Simulation summary

Na3BaLaO4 (P21/m); r²SCAN; net magnetization 0.00 Bohr magnetons per atom
monoclinic BiI2O6Br (C2); vdW-DF3-opt2; net magnetization 0.00 Bohr magnetons per atom
hexagonal Pd6Ge2P (P-62m); r²SCAN; net magnetization 0.00 Bohr magnetons per atom
tetragonal Be4AsTe2I (I-4); r2SCAN+rVV10; net magnetization 0.00 Bohr magnetons per atom
beta-tungsten diphosphide; r²SCAN; net magnetization 0.00 Bohr magnetons per atom
monoclinic TlSbO2 (C2/m); r2SCAN+rVV10; net magnetization 0.00 Bohr magnetons per atom
cubic Na3SbO3 (I-43m); r²SCAN; net magnetization 0.00 Bohr magnetons per atom
CsNbO3 (P-1); r2SCAN+rVV10; net magnetization 0.00 Bohr magnetons per atom